| crystal | case | method | remark | result |
|---|---|---|---|---|
| Si substituting for Al near the a-Al2O3/a-SiO2 interface | z = 1.0 Å into a-Al2O3 (z = 0 at interface 2), bonding neighbors: 4 O | HSE06 hybrid DFT | one site in one model; this method missed its lab check | effective correlation energy U (charge 0) -0.72 eV |
| ZnO in the flat-layer P6_3/mmc-type hexagonal structure (planarity imposed), cation sites 8.33% occupied by Y and 4.17% vacant for charge neutrality | stress-free, Zn42Y4O48 SQS supercell, one configuration | r2SCAN+rVV10 | - | mean Bader charge of Zn 1.30 e; mean Bader charge of Y 2.17 e; mean Bader charge of O -1.32 e |
| aqueous cleavage of the Si-H bond of Si-H on the dimer of a nine-atom cage cut from Si(100) and capped with H (a cluster model of silicon) by F⁻ | 3 additional explicit water molecules, 1 M etchant, associative mechanism | LC-ωPBE-D3(BJ)/SMD//B3LYP-D4 | this method missed its lab check | Gibbs energy barrier at 25 °C (largest rise from the reactants or any minimum reached first) 147.2 kJ/mol; log10 of the Eyring rate per bond in s⁻¹ (25 °C, 1 mol/L of etchant) -13.0 |
| (01-12) facet of InF3 | ligand transfer F* + HBr → Br* + HF, which hands Br to a top In atom (originally bonded to 6 F), 1.17 nm² supercell | RPBE//r2SCAN+rVV10 | r2SCAN+rVV10 missed its lab check on barriers | activation barrier (from the adsorbed state) 0.07 eV; transition-state energy (relative to the separated reactants) 0.19 eV; reverse barrier (from the adsorbed products) 0.86 eV |